We ran PBEsol on Y-substituted rutile TiO2 (8-f.u. supercell, 2 Y_Ti, 1 oxygen vacancy) ((110) layer lattice-matched by strain to MoO2, lowest in energy of the arrangements tried, space group C2, parent rutile cell axes with a ≤ b) (remark: not checked against measurements; the rutile cell is partly reconstructed; functionals give different space groups; for one orientation of the dopants) and found that its lattice constant a is 5.160 angstrom, its cell length b is 5.160 angstrom, its unit cell parameter c is 2.779 angstrom, its cell volume per formula unit is 36.15 Å^3 and its largest cell-angle deviation Δθ_max from 90° is 12.2 degrees.
We ran r²SCAN-D4//ωB97X-D3(BJ) on the gas-phase dissociation HfCl4(py) → HfCl4 + pyridine (py: pyridine) (remark: not checked against measurements) and found that its bond dissociation energy (BDE) at 0 K is 0.97 eV.